Computed values

Boltzmann equation in r2SCAN gives monoclinic Gd3BiO3 (C2/m) (remark: without scattering by spins) a κ_L,max/κ_L,min (r2SCAN, 300 K) of 2.03, a lowest directional κ_L at 300 K (r2SCAN) of 1.74 W/mK and an average κ_L at 300 K (BTE, r2SCAN) of 2.49 W/mK.
Boltzmann equation in r2SCAN predicts that Zr3AuO (Cmcm) (remark: without scattering by electrons; metallic, and in good metals electrons carry most of the heat; the lattice part leaves out scattering by electrons, so may be too high) has a κ_L,max/κ_L,min (r2SCAN, 300 K) of 1.49, a lowest directional κ_L at 300 K (r2SCAN) of 3.55 W/mK and an average κ_L at 300 K (BTE, r2SCAN) of 4.32 W/mK.
Boltzmann equation in r2SCAN gives Ba2EuNbO6 (C2/m) (remark: without scattering by spins) a κ_L,max/κ_L,min (r2SCAN, 300 K) of 1.06, a lowest directional κ_L at 300 K (r2SCAN) of 1.36 W/mK and an average κ_L at 300 K (BTE, r2SCAN) of 1.40 W/mK.
Boltzmann equation in r2SCAN gives rhombohedral Mo3N2 (R-3m) (remark: without scattering by electrons; metallic, and in good metals electrons carry most of the heat; the lattice part leaves out scattering by electrons, so may be too high) a κ_L,max/κ_L,min (r2SCAN, 300 K) of 1.48, a lowest directional κ_L at 300 K (r2SCAN) of 17.41 W/mK and an average κ_L at 300 K (BTE, r2SCAN) of 23.01 W/mK.